Crystal & Space group & Case & measured & Functional & Remark & Result \\
\hline
Cd1 Li1 Pt1 V1 & F-43m & - & - & LDA & - & Poisson's ratio (Hill average) 0.349; longitudinal speed of sound in a polycrystal 4.591 km/s; transverse speed of sound in a polycrystal 2.211 km/s; elastic Debye temperature 305.2 K \\
Ti2Rh & I4/mmm & +1.5% uniaxial strain along [001] & - & revTPSS & - & density of states within about 0.2 eV of the Fermi level 0.455 states/eV per atom; mean Fermi velocity 4.213 10⁵ m/s \\
α-lithium nitride & - & ε_biax = -2% in the (0001) plane & unstrained Li3N (P6/mmm): refractive index = 2.12 (at 589 nm) & r2SCAN & - & lowest optical phonon at the zone centre (negative if imaginary) -90.54 cm⁻¹; mean electronic relative permittivity 5.121; long-wavelength refractive index (mean over directions) 2.263 \\
C6H14O5 & C2 & under an applied pressure of 4.5 GPa & - & HSE06+D3(BJ) & without LO-TO splitting & highest zone-center phonon 3398 cm-1 \\
Hg2 Pb1 S6 Zn3 & P1 & - & - & TASK & - & computed band gap 1.82 eV \\
La1 O6 Os1 Sb1 & P312 & - & - & optPBE-vdW & without LO-TO splitting & highest zone-center phonon 663 cm-1 \\
LiMgFeO3 & Imm2 & +1.5% uniaxial strain along [001], other dimensions held & - & HSE06 & - & computed band gap 3.44 eV \\
Sn4 V1 & I-42m & - & - & PBEsol & - & lattice constant a 6.036 Å; lattice constant c 6.471 Å; density 7.405 g/cm³; mean distance to the nearest neighbour 2.718 Å \\